| formula | symmetry | case | method | remark | result |
|---|---|---|---|---|---|
| orthorhombic Ta2NbGe2Si4 | C222, orthorhombic | - | OFR2 | - | volume 14.9 Å^3/atom |
| orthorhombic CuNiC4N4 | Cmcm, orthorhombic | - | BEEF-vdW | doubtful: it relaxed to a cell whose proportions differ from the given one's by over 8% | hole conductivity effective mass (directional harmonic mean) 6.750 mₑ; max. atomic spin moment m_s 0.626 μB |
| monoclinic ZnNi2La2 | C2/m, monoclinic | - | HSEsol | - | theoretical energy band gap 0.00 eV |
| CrB-type yttrium monosilicide | - | +3% biaxial strain in the (100) plane | GGA-PBEsol | - | volume 21.9 Å^3/atom |